DFT results

| Formula | Case | Functional | Remark | Segregation energy from its most stable site in bulk Mo (negative if bound) [eV] |
|---|---|---|---|---|
| C diffusion along the coincidence interface of Mo(110) with TiN(001) | surface cell ratio 12:10, misorientation 26.2°, ε1 = -1.9% and ε2 = -4.1% in TiN | DFT (r2SCAN) | this method missed its lab check; an idealized interface | -2.68 |